GeIrSr₂ in No. 160; DFT (PBEsol); elastic modulus C13: 8.58 GPa; elastic modulus C33: 31.11 GPa; elastic modulus C44: 3.35 GPa; direction-averaged Drude plasma frequency: 3.938 eV; free-carrier plasma energy in the ab plane: 4.556 eV; direction-averaged resistivity scaling figure of merit (ρ_0λ): 16.41 10⁻¹⁶ Ω m²